Simulation summary

| formula | space group | case | method | remark | result |
|---|---|---|---|---|---|
| cinnabar-type HgSe | - | Pb dopant on a Hg site, on 1 of 12 sublattice sites | vdW-DF-C09 | doubtful: it includes the strain energy of another functional's geometry | substitution energy -0.58 eV |
| SrRhAs | P2_13, no. 198 | (001)-oriented surface, slab thickness = 13.0 Å | mBEEF | - | DOS within ~0.2 eV of EF 0.485 states/eV per atom |
| YSc2N3 | P2_1/m, no. 11 | (100)-oriented surface, slab thickness = 5.6 Å | PBEsol | - | electron affinity χ 2.88 eV |
| PbGeTeO6 | P312, no. 149 | (11-20)-oriented surface, slab thickness = 7.7 Å | r²SCAN+rVV10 | - | calculated Eg (direct) 2.753 eV |
| Sr2YCu3O6 | - | (101) film, about 11 Å thick (on the ordered crystal's own axes), with Zn for the outermost Cu | PBEsol | - | DOS within ~0.2 eV of EF 0.129 states/eV per atom |
| CaYRh4Sn2 | P-6m2, no. 187 | (11-20)-oriented surface, slab thickness = 4.4 Å | HSE12 | doubtful: it includes the strain energy of another functional's geometry | surface energy 1.36 J/m^2 |
| Ru5CoAl6 | P4/mmm, no. 123 | neutral N at an interstitial site, 24-atom simulation cell | r2SCAN | - | DOS within ~0.4 eV of EF 0.549 states/eV per atom |
| Ba3Cr2S6 | R-3c | neutral Ba vacancy, 44-atom cell, from the pure elements | r2SCAN | not the ground state | defect formation energy 6.30 eV |
| Mo3InS3 | P6_3/m, no. 176 | - | PET-MAD-S 1.6 (machine-learned potential) | without LO-TO splitting | maximum zone-center phonon frequency (no LO-TO splitting) 343 1/cm |
| TiVGe | P4/nmm | (001) surface, 14.0 Å film | r2SCAN | - | mean nearest-neighbour (NN) spacing 2.560 angstrom; separation of the film's two opposite outermost atomic planes 11.63 angstrom; shortest nearest-neighbor distance 2.526 angstrom |
| InSnBi | F-43m, no. 216 | - | r2SCAN | - | unit-cell parameter a 7.397 angstrom; mass per unit volume 7.261 g/cm^3; mean nearest-neighbour (NN) spacing 3.203 angstrom; average distance from Bi to its 4 nearest neighbors 3.203 angstrom |
| In3Ga2P4Sb | R3m, no. 160 | (11-20)-oriented surface, slab thickness = 4.1 Å | PBEsol+D3 | - | calculated Eg (direct) 1.829 eV |